Task: estimate the r2SCAN result for tr6-CaSi2 (11-20) (slab thickness = 9.7 Å) (remark: doubtful: it includes the strain energy of another functional's geometry).
Answer: surface energy 1.01 J/m2

Q: What does PET-OMat-S (machine-learned potential) give for HfNiSi2 (space group Pmn21)?
A: The volume is 14.2 Å³/atom.

Q: What does mBJ give for Al substituting for Ge (4-fold site) in ordered Ge1.5Si1.5N4 (space group Imm2) (1 out of 6)?
A: The theoretical widest gap near the Fermi level is 3.447 eV and the theoretical gap between filled and empty levels is 0.000 eV.

Task: estimate the LDA result for Ag substituting for Ti in ordered Hf0.5Ti0.5C (space group R-3m) (1 out of 7).
Answer: lattice constant a 3.158 Å, lattice constant c 15.26 Å, mean distance from the doped site to its 6 nearest neighbours 2.256 Å and change in volume per atom 1.084 %